1. OH-terminated amorphous SiO2 (4.1 OH nm⁻²), reaction O-H* + Hf(OiPr)4 → O-Hf(OiPr)3* + iPrOH (Hf(OiPr)4 = tetraisopropoxohafnium) at a full inhibitor layer of acetic acid (bound by AcOH + OH* → C2H3O2* + H2O; 3.4 per nm²), less one molecule per cell,, 1.45 nm² cell, gas at 10 Pa: transition-state theory on r²SCAN+rVV10 (remark: not checked against measurements; an unconfirmed saddle; one patch of a glass that a learned potential made; the slab has a lower form; with estimated vibrations) Arrhenius activation energy of the reaction from the adsorbed state at 250 °C 0.70 eV, base-10 logarithm of the Arrhenius A factor for reaction from the adsorbed precursor state in s⁻¹ at 250 °C 13.1, log10 of the rate constant from the adsorbed state in s⁻¹ at 250 °C 6.4, decadic logarithm of the reverse reaction rate constant, k in s⁻¹, at 250 °C 6.2, log10 of the probability of reaction per gas-surface collision at 250 °C 0.0